DFT results

Calculations on mobile electrons in orthorhombic Y2GeNbN5 (Cmc21) with r2SCAN + SOC (remark: The undoped crystal's own electrons and holes change the coefficient by 10 μV/K or more up to 10¹⁸ per cm³ at 600 K and up to 10¹⁹ at 900 K, and the second set's often at heavier doping and lower temperature too. Those values hang on the gap, and on giving electrons and holes the same relaxation time. r2SCAN usually makes a gap too narrow. HSE06 gives these bands a gap of 1.09 eV) yield a Seebeck coefficient at 600 K (doping 1e+18 per cm³) of -504 μV/K, a Seebeck coefficient at 600 K (doping 1e+19 per cm³) of -329 μV/K, a Seebeck coefficient at 600 K (doping 1e+20 per cm³) of -153 μV/K and a Seebeck coefficient at 600 K (doping 1e+21 per cm³) of -39 μV/K.